Cr3Se4 (space group C2/m), (001) surface, 11.2 Å film by DFT (LDA) (remark: doubtful: it includes the strain energy of another functional's geometry) -> γ_surf 1.43 J/m²
MnNiZn2 (space group P4/mmm) by PET-OMat-S (machine-learned potential) -> elastic modulus C44 100.9 GPa